Relaxed structures from a DFT study of the aqueous oxidation of the Si-Si bond of Si(SiH3)3-SiH3 (a cluster model of silicon) by H2O2 with F⁻; 3 further explicit waters, its parts already together, multistep oxidation

They can include metastable forms and fragments. Learned potentials proposed many of the starting structures.

The reactants' complex (1 F, 20 H, 5 O and 5 Si atoms, charge -1, singlet), relaxed in B3LYP-D4 in a continuum of water:
31
pbc="F F F"
Si 3.783 -0.255 -1.898
Si 1.541 -0.084 -1.23
Si 0.787 2.085 -1.706
Si 1.45 -0.469 1.082
Si 0.3 -1.647 -2.461
O -1.757 -2.284 0.48
O -2.699 -2.598 1.531
F -2.643 1.328 1.974
O -2.085 -0.75 3.373
O -2.767 0.078 -0.263
O -0.781 3.141 1.842
H 4.319 -1.609 -1.593
H 3.911 -0.019 -3.361
H 4.617 0.749 -1.185
H 1.497 3.083 -0.863
H -0.672 2.196 -1.445
H 1.034 2.415 -3.135
H 1.572 -1.919 1.384
H 0.192 0.046 1.674
H 2.589 0.239 1.727
H 0.663 -1.536 -3.9
H -1.16 -1.413 -2.331
H 0.608 -3.028 -2.007
H -2.11 -1.416 0.126
H -2.442 -1.958 2.257
H -2.281 0.091 2.859
H -1.129 -0.731 3.529
H -2.717 0.613 0.586
H -2.208 0.549 -0.898
H 0.062 2.677 1.951
H -1.474 2.427 1.899

The products' complex (1 F, 20 H, 5 O and 5 Si atoms, charge -1, singlet), relaxed in B3LYP-D4 in a continuum of water:
31
pbc="F F F"
Si 0.709 -1.793 -2.681
Si 0.683 -0.236 -0.911
Si 2.9 0.484 -0.549
Si -0.585 1.604 -1.646
Si 0.646 -2.394 1.388
O 0.954 3.31 1.903
O 0.019 -0.884 0.456
F 1.203 -3.797 2.296
O -0.604 1.094 2.282
O -2.697 -1.114 0.304
O -3.241 1.35 1.365
H 1.049 -1.091 -3.951
H 1.711 -2.874 -2.483
H -0.627 -2.429 -2.854
H 3.284 1.456 -1.611
H 3.038 1.161 0.768
H 3.875 -0.638 -0.596
H -1.999 1.221 -1.906
H -0.584 2.723 -0.666
H -0.001 2.106 -2.92
H -0.416 -2.139 2.393
H 0.37 -3.242 0.194
H 1.987 -1.754 1.51
H 0.889 3.53 0.962
H 0.386 2.505 2.006
H -1.533 1.288 2.022
H -0.34 0.37 1.667
H -2.914 -1.238 -0.632
H -1.708 -1.067 0.334
H -3.318 2.005 0.654
H -3.136 0.481 0.903

An intermediate (1 F, 20 H, 5 O and 5 Si atoms, charge -1, singlet), relaxed in B3LYP-D4 in a continuum of water:
31
pbc="F F F"
Si -3.664 0.169 -1.919
Si -1.61 -0.39 -0.939
Si -1.705 -2.703 -0.585
Si 0.05 0.018 -2.54
Si -1.486 0.71 1.167
O 1.066 1.791 1.651
O 0.338 1.02 0.632
F 3.922 -0.275 -0.219
O 2.013 -0.155 3.372
O 1.92 -1.055 0.779
O 3.309 2.34 0.229
H -3.812 1.644 -2.064
H -4.807 -0.316 -1.098
H -3.804 -0.427 -3.277
H -2.708 -3.031 0.467
H -2.094 -3.445 -1.817
H -0.391 -3.238 -0.137
H 1.376 -0.503 -2.117
H 0.195 1.478 -2.794
H -0.28 -0.621 -3.847
H -0.99 0.023 2.402
H -1.691 2.187 1.285
H -2.98 0.352 1.432
H 1.879 2.056 1.141
H 1.251 -0.31 0.625
H 1.63 0.61 2.876
H 1.29 -0.476 3.932
H 3.021 -0.654 0.233
H 2.053 -1.007 1.756
H 3.604 1.433 -0.014
H 3.106 2.773 -0.615

An intermediate (1 F, 20 H, 5 O and 5 Si atoms, charge -1, singlet), relaxed in B3LYP-D4 in a continuum of water:
31
pbc="F F F"
Si -2.239 1.12 -1.692
Si -1.266 -0.364 -0.151
Si -0.541 -1.957 -1.712
Si -3.275 -1.404 0.476
Si 0.302 -1.199 2.494
O 0.106 2.318 1.375
O 1.181 2.796 0.547
F 1.015 -1.841 3.849
O 3.345 1.52 1.436
O 1.683 1.609 -1.932
O 3.189 -0.282 -0.634
H -2.928 2.266 -1.021
H -3.26 0.544 -2.625
H -1.218 1.751 -2.588
H -1.573 -2.472 -2.668
H 0.564 -1.437 -2.576
H 0.017 -3.176 -1.049
H -4.161 -0.477 1.249
H -3.054 -2.576 1.38
H -4.133 -1.926 -0.634
H -0.264 -2.381 1.819
H -0.695 -0.267 3.051
H 1.426 -0.566 1.787
H -0.187 1.475 0.927
H 1.35 2.052 -1.119
H 3.17 1.069 2.276
H 1.99 2.359 0.95
H 0.886 1.378 -2.435
H 2.597 0.294 -1.178
H 2.631 -1.025 -0.359
H 3.345 0.799 0.756
